Simulation summary

Task: estimate the rev-vdW-DF2 result for Mo(N(CH3)2)2 adsorbed on Si-terminated tetragonal MoSi2(112) precovered with 14.5 Si per nm² (A = 1.65 nm²) (remark: the surface itself rearranges; the search may have missed a lower arrangement of the layer).
Answer: nearest-neighbour Mo_ads–Si_surf distance 2.39 Å, nearest-neighbour N_ads–Si_surf distance 1.82 Å, maximum Mo–N bond distance in the adsorbate 2.37 Å and maximum C–N bond distance in the adsorbate 1.48 Å